With MS1, we obtain for orthorhombic Sr₂BaO₃ [Immm, #71] a volume of 19.9 Å³/atom.

Calculations on rhombohedral Cd₄Mg₃S₅Se₂ [R3m, #160] (on the lattice of Mg3Zn4S5Se2) with hybrid DFT (HSE06) yield a computed electronic band gap of 2.91 eV.

Calculations on tetragonal SnMg₂SiP₄ [I-4, #82] with DFT (PBEsol) (remark: without LO-TO splitting) yield a top zone-centre optical mode of 461 1/cm.

Calculations on delafossite AgAlO2 [R-3m] (-1.6% biaxial strain in the (0001) plane) with rVV10 yield a computed minimum direct band gap of 2.727 eV.